Computed values

r²SCAN+rVV10 predicts that the reaction [C4H4N]* + MoO2Cl2 → Cl* + [C4H4N]MoO2Cl at a full inhibitor layer of pyrrole (bound by pyrrole + OH* → C4H4N* + H2O; 2.7 per nm²) on amorphous Al2O3 with 7.2 OH per nm² (1.11 nm² cell) (remark: one patch of a glass that a learned potential made; the slab has a lower form) has a reacting Mo–N bond distance at the saddle point of 2.50 angstrom, a reacting Cl–Al bond distance at the saddle point of 2.42 angstrom, a reacting Mo–Cl bond distance at the saddle point of 2.90 angstrom and a reacting N–Al bond distance at the saddle point of 1.95 angstrom.
r²SCAN+rVV10 predicts that the reaction Mo(NtBu)2(NMe2)2 → Mo(NtBu)(NMe2)2* + NtBu* (Mo(NtBu)2(NMe2)2 = bis(tert-butylimido)bis(dimethylamido)molybdenum) at a full inhibitor layer of (dimethylamino)trimethylsilane (bound by SiMe3(NMe2) → SiC5H14N* + ½ H2; 2.0 per nm²), less one molecule per cell, on bare Mo(110) (1.54 nm² cell) (remark: the inhibitors move aside, over an unknown barrier) has a smaller reactive Mo-N separation at the transition state of 2.20 angstrom, a longer reacting Mo-N distance at the transition state of 2.71 angstrom and a distance between the two reacting molybdenum atoms at the transition state of 2.94 angstrom.
r²SCAN+rVV10 predicts that the reaction N-H* + MoO2Cl2 → N-MoO2Cl* + HCl at a full inhibitor layer of hexafluoroacetylacetone (enol) (bound by Hhfac + NH2* → C5HO2F6* + NH3; 1.7 per nm²) on amorphous Si3N4 with 4.3 NH2 and 4.3 NH per nm² (1.16 nm² cell) (remark: one patch of a glass that a learned potential made; the slab has a lower form) has a reacting Mo–N bond distance at the saddle point of 2.02 angstrom, a reacting N–H bond distance at the saddle point of 1.55 angstrom, a reacting Mo–Cl bond distance at the saddle point of 3.11 angstrom and a reacting H–Cl bond distance at the saddle point of 1.41 angstrom.
r²SCAN+rVV10 gives the reaction Mo(NtBu)2(NMe2)2 → Mo(NtBu)(NMe2)2* + NtBu* (Mo(NtBu)2(NMe2)2 = bis(tert-butylimido)bis(dimethylamido)molybdenum) at a full inhibitor layer of butanal (bound by butanal → C4H7O* + ½ H2; 4.0 per nm²), less one molecule per cell, on clean W(110) surface (supercell area of 1.48 nm²) (remark: an unconfirmed saddle; its electronic state is in doubt) a reacting Mo–N bond distance at the saddle point of 2.80 angstrom, a reacting Mo–W bond distance at the saddle point of 4.20 angstrom and a reacting N–W bond distance at the saddle point of 1.88 angstrom.